First-principles data

AlH(CH3)I(ads) → AlHI(ads) + CH3(ads) on η2-phase CuAl(001), Al/Cu-terminated, Miller indices referred to axes b < c < a
functional: rev-vdW-DF2
remark: this method puts whole depositions too far uphill
reaction energy with each species adsorbed separately: 0.12 eV

SiI2CH3(ads) → SiICH3(ads) + I(ads) on tetragonal MoSi2(110) (Mo/Si termination)
functional: rev-vdW-DF2
remark: not checked against measurements
reaction energy with each species adsorbed separately: 0.20 eV

the reaction O2* → 2 O* on Ru(0001) precovered with 5.9 CO per nm², 1.02 nm² cell
functional: optB88-vdW//rev-vdW-DF2
remark: not checked against measurements; an adsorbed state may be short-lived
reaction energy with each species adsorbed separately: -3.55 eV

Si(100)-(2×1), with one Cl on each dimer atom, etch step (*Si)2SiCl2 + F(g) → (*Si)SiCl2F + *Si• (F• breaking the Si-Si back bond; once the site has reacted with 1 Cl2), 1.18 nm² cell
functional: HSE06-D3(BJ)//r2SCAN+rVV10
remark: not checked against measurements; includes the strain of a crowded layer; the path was followed in a higher electronic state
ΔE from the separated reactants to the product: -4.64 eV

reaction Al(CH3CH(CH2)CH3)(iPr-amd)* → Al(CH3CH(CH2)CH3)* + iPr-amd* on Al-terminated NiAl(100), iPr-amd: N,N'-diisopropylacetamidinate
functional: rev-vdW-DF2
remark: this method puts whole depositions too far uphill
reaction energy with each species adsorbed separately: -0.46 eV

HCOOH* → HCO* + OH* step on acac-precovered Rh(111) (1.9 acac nm⁻²), 1.57 nm² cell, acac: acetylacetonate
functional: rev-vdW-DF2
remark: not checked against measurements
reaction energy with each species adsorbed separately: -0.07 eV

amorphous SrTiO3, reaction Sr-O + NH3 → Sr-NH2 + H-O of one molecule with one Sr-O bond, at one 2.79 Å bond picked as typical, with the attacked Sr bonded to 8 O, and the leaving O to 3 Ti and 2 Sr at angles of 75°, 83°, 88° and 161° to the bond
functional: PBE0-D3(BJ) on r2SCAN+rVV10 geometries
remark: the same calculation in r2SCAN+rVV10 missed its lab check on reaction energies; a learned potential made the glass; other bonds change too; the search is unsure in glasses with a metal; the attacked bond doesn't fully break
reaction energy relative to the gas-phase molecule and the pristine glass (negative = exothermic): 1.13 eV

SiH2Cl2* dissociation into SiHCl2* and H* on Si-terminated TaSi2(10-12) with 6.5 preadsorbed I atoms per nm², slab area 1.53 × 10⁻¹⁴ cm² per cell
functional: optB88-vdW//rev-vdW-DF2
remark: not checked against measurements; the surface itself rearranges; an adsorbed state may be short-lived; it may split as it lands; the layer rearranges into a higher form than its reference, and a lower one may exist; the search may have missed a lower arrangement of the layer
reaction energy with each species adsorbed separately: 0.89 eV

reaction SiI* → I* + Si* on Si/Ti-terminated Ti5Si3(0001)
functional: RPBE//rev-vdW-DF2
remark: not checked against measurements; the program warned about an electronic state
reaction energy with each species adsorbed separately: -1.20 eV

otherwise clean Ge(001)-2×1 under −1.5% in-plane strain, reaction PH2* → PH* + H* (decomposition of an adsorbed fragment; the group's H moves to a surface Ge atom that is two bonds from its site, and its P atom bonds to a surface Ge atom that is two bonds from its site) at the two atoms of one dimer (Ge-PH2 and Ge-H), slab model with a 2.48 nm² lateral cell
functional: rev-vdW-DF2//r2SCAN+rVV10
remark: not checked against measurements
ΔEr (product at best site found): 0.09 eV

the reaction CH3CH2I* → CH3CHI* + H* on Ir(111) precovered with 7.8 Cl per nm², 1.03 nm² cell
functional: RPBE//rev-vdW-DF2
remark: not checked against measurements; the search may have missed a lower arrangement of the layer
reaction energy with each species adsorbed separately: 1.32 eV

fluorinated m-HfO2(-111) with 18.3 F/nm², ligand transfer F* + SiCl(CH3)3 → Cl* + SiF(CH3)3, which hands Cl to a top Hf atom (originally bonded to 5 F and 3 O), periodic surface cell, 1.31 nm² in area
functional: rev-vdW-DF2//r2SCAN+rVV10
remark: not checked against measurements; a surface atom is also pulled from its site; the product has a lower form; the starting site has a lower form; the surface is metastable, as it has a lower form
ΔE_rxn (separated reactants → separated products): 0.34 eV
product desorption energy: 0.22 eV

otherwise clean Si(001)-2×1, reaction SiH2Cl* → SiH2* + Cl* (decomposition of an adsorbed fragment; the group's Cl moves to a surface Si atom that is three or more bonds from its site, and its Si atom bonds to a surface Si atom that is two bonds from its site) at the two atoms of one dimer (Ge-SiH2Cl and Ge-Cl), 2.36 nm² cell
functional: rev-vdW-DF2//r2SCAN+rVV10
remark: not checked against measurements; a state with two lone dangling bonds may have a lower, spin-polarized form; the reference surface relaxed to a lower form
reaction energy ΔE: -0.34 eV

silanol-terminated SiO2(101) in the α-cristobalite structure, αOH = 4.9 OH/nm² (single silanols only), reaction O-AlEt2* + OH → O-AlEt(OH)* + Et (ligand's substitution by a radical; following O-H* + AlEt3 → O-AlEt2* + C2H6; the grafted Al is bonded to one O and one OH of the surface), slab model with a 1.63 nm² lateral cell
functional: HSE06-D3(BJ)//r2SCAN+rVV10
remark: not checked against measurements
ΔE_rxn from the separated reactants to the separated products: -2.38 eV
ΔE_rxn from the separated reactants to the separated products, at the most favourable site found: -2.58 eV
product-complex energy relative to the separated reactants (products adsorbed, not yet desorbed): -2.71 eV
desorption energy of the gaseous product: 0.33 eV

GaAs (110) surface, otherwise clean, reaction CH3* + H* → CH4(g) (recombinative desorption) at two bonded surface atoms (Ga-CH3 and P-H), slab model with a 1.35 nm² lateral cell
functional: r2SCAN+rVV10
remark: not checked against measurements
reaction energy ΔEr to the isolated products: 0.19 eV
ΔEr to the adsorbed product state, prior to desorption: 0.00 eV
desorption energy of the gaseous product: 0.19 eV

CH2C(CH)NCCHN* → CH2C(C)NCCHN* + H* on Co/Si-terminated CoSi2(110)
functional: RPBE//rev-vdW-DF2
remark: not checked against measurements
reaction energy with each species adsorbed separately: 1.13 eV

surface reaction SiH2Cl2* → SiH2Cl* + Cl* over NiSi(111) (Ni/Si termination) at an iPr-dad coverage of 0.6 per nm², 1.54 nm² cell, iPr-dad: 1,4-diisopropyl-1,4-diazabutadiene
functional: optB88-vdW//rev-vdW-DF2
remark: not checked against measurements
reaction energy with each species adsorbed separately: -1.41 eV

ZrO2 (amorphous), reaction Zr-O + HBr → Zr-Br + H-O of one molecule with one Zr-O bond, local geometry of one site selected for a low transition state: Zr–O 1.94 Å, Zr–O–Zr 150°, 6 O nearest neighbours at the attacked Zr, 2 Zr at the leaving O
functional: rev-vdW-DF2 on r2SCAN+rVV10 geometries
remark: the same calculation in r2SCAN+rVV10 missed its lab check on reaction energies; a learned potential made the glass; other bonds change too; the search is unsure in glasses with a metal; the molecule falls apart with no barrier; the attacked bond doesn't fully break
reaction energy relative to the gas-phase molecule and the pristine glass (negative = exothermic): -0.24 eV

amorphous porous organosilicate (SiCOH) with a 2:3 molar ratio of methyl groups to silicon (Si27C18O45H54 structural model), reaction Si-CH3 + HBr → Si-Br + CH4 of one molecule with one Si-CH3 bond, one bond selected for low E_product, r = 1.84 Å, θ(Si–C–X) = 110°/111°/111°, nearest neighbors of attacked Si: 3 O and 1 C, of leaving C: 3 H and 1 Si
functional: rev-vdW-DF2 on r2SCAN+rVV10 geometries
remark: the same calculation in r2SCAN+rVV10 missed its lab check on reaction energies; the glass is a bond-switching model
energy of reaction (referenced to the free gas and pristine glass, with the byproduct desorbed to the gas phase, negative when favorable): -0.99 eV

Pt(CH2CHCH)(a) → Pt(a) + CH2CHCH(a) on the (111) face of platinum
functional: optB88-vdW//rev-vdW-DF2
remark: this method puts whole depositions too far uphill
reaction energy with each species adsorbed separately: 0.27 eV

a-SiCN:H (21 at.% H, Si46N32C26H28), reaction Si-H + HCl → Si-Cl + H2 of one molecule with one Si-H bond, one bond (1.5 Å) selected as representative, nearest neighbors of the attacked Si: H 1.50 Å, C 1.82 Å, C 1.84 Å, C 1.88 Å, leaving H bonded to 1 Si
functional: r2SCAN+rVV10
remark: this method missed its lab check on reaction energies; the glass is a bond-switching model; this glass's gap and easiest reactions may be those of defects
energy of reaction (referenced to the free gas and pristine glass, with the byproduct desorbed to the gas phase, negative when favorable): -0.73 eV

clean GaP(110), etch step *PH2 + *PH → *P + PH3(g) (PH3 forming from PH2 and a neighbouring PH; once the site has reacted with 3 HCl), simulation box with 1.25 nm² in-plane area
functional: r2SCAN+rVV10
remark: not checked against measurements; the initial surface may have a lower form; the product's form varies between like surfaces
reaction energy for infinitely separated products: 2.28 eV
energy change to the adsorbed products prior to desorption: 1.25 eV

the reaction NiCp(NO)* → Ni(NO)* + (Cp)* on Al-terminated Ni2Al3(10-11)
functional: RPBE//rev-vdW-DF2
remark: this method puts whole depositions too far uphill; a ligand is bound by another atom than usual
reaction energy with each species adsorbed separately: -0.36 eV

Al–Cl bond cleavage (Al(CH3CH(CH2)CH3)3Cl* → Al(CH3CH(CH2)CH3)3* + Cl*) on the Al/Ru termination of RuAl(110)
functional: optB88-vdW//rev-vdW-DF2
remark: this method puts whole depositions too far uphill
reaction energy with each species adsorbed separately: -0.71 eV

dissociation of adsorbed SiBr2Cl into SiBrCl* and Br* on Si-terminated Mo5Si3(110)
functional: r2SCAN+rVV10//rev-vdW-DF2
remark: not checked against measurements
reaction energy with each species adsorbed separately: -1.06 eV

non-crystalline Si2N2O with functional groups at areal densities of 1.7 nm⁻² (NH2), 3.4 nm⁻² (OH) and 3.4 nm⁻² (NH), etch step (*NH)(*O)SiF2 + HCl(g) → (*NH)SiClF2 + *OH (HCl breaking the Si-O back bond; once the site has reacted with 1 HF), reacting Si with initial Si–F 1.58, 1.60 Å, Si–O 1.62 Å and Si–N 1.68 Å, 1.62 Å bond cleaved, 1.18 nm² supercell
functional: rev-vdW-DF2//r2SCAN+rVV10
remark: not checked against measurements; its edge-sharing tetrahedra may be unusually reactive; one patch of a glass that a learned potential made; one site of one small amorphous model; the surface is metastable, as it has a lower form
reaction energy ΔEr (product relative to isolated reactants): 0.05 eV

reaction C6H6* → cyclo[CCHCHCHCHCH]* + H* on Si/Ti-terminated C54-TiSi2(131) (axes a < b < c)
functional: rev-vdW-DF2
remark: not checked against measurements
reaction energy with each species adsorbed separately: 0.11 eV

amorphous Si3N4 with 4.3 NH2 and 4.3 NH per nm², etch step (*N)3Si(NH2) + HF(g) + HF(g) → (*N)3SiF + HF(g) + NH3(g) (HF replacing NH2, with a second HF as the proton's relay), at a site where one Si atom starts bonded to N at 1.73, N at 1.73, N at 1.79, N at 1.79 Å, 1.16 nm² cell
functional: r2SCAN+rVV10
remark: not checked against measurements; its edge-sharing tetrahedra may be unusually reactive; one patch of a glass that a learned potential made; one site of one small amorphous model; the surface is metastable, as it has a lower form
ΔE_rxn (separated reactants → separated products): -1.09 eV
final-state energy before desorption, relative to the separated reactants: -2.05 eV
ΔE_des for both gaseous products: 0.95 eV

SiH4* → SiH3* + H* on the Si-terminated NbSi2(10-12) surface with 3.9 N(CH3)2/nm² preadsorbed, slab area 1.53 × 10⁻¹⁴ cm² per cell
functional: rev-vdW-DF2
remark: not checked against measurements; the layer rearranges into a higher form than its reference, and a lower one may exist; it may split as it lands
reaction energy with each species adsorbed separately: -0.56 eV

a-Si:H supercell of composition H12Si108 (hydrogen atomic fraction 10%), reaction Si-Si + H2S → Si-SH + H-Si of one molecule with one Si-Si bond, at one 2.45 Å bond picked for a low product, with the attacked Si bonded to 1 H and 3 Si, and the leaving Si to 4 Si at angles of 109°, 119° and 122° to the bond
functional: rev-vdW-DF2 on r2SCAN+rVV10 geometries
remark: the same calculation in r2SCAN+rVV10 missed its lab check on reaction energies; a learned potential made the glass; some cells of the glass have a lower form; includes a settling of the glass itself
reaction energy relative to the gas-phase molecule and the pristine glass (negative = exothermic): -1.75 eV

(10-10)-oriented GaN with an otherwise clean surface and +1.5% in-plane biaxial strain, reaction CH3* + H* → CH4(g) (recombinative desorption) at two bonded surface atoms (Ga-CH3 and N-H), slab model with a 1.35 nm² lateral cell
functional: rev-vdW-DF2//r2SCAN+rVV10
remark: not checked against measurements
reaction energy ΔEr to the isolated products: 1.47 eV
ΔEr to the adsorbed product state, prior to desorption: 1.28 eV
desorption energy of the gaseous product: 0.19 eV

reaction Cu(P(CH3)3)(acac)* → Cu(CH3C(O)CHC(CH2)O)(P(CH3)3)* + H* on Al/Cu-terminated θ-CuAl2(101), acac: acetylacetonate
functional: rev-vdW-DF2
remark: this method puts whole depositions too far uphill
reaction energy with each species adsorbed separately: -0.18 eV